Calculated properties

Within DFT-HSE06, the (100) face of tetragonal InAg3Ba (I4mm) (5.0-Å-thick slab) is found to have a workfunction of 3.17 eV.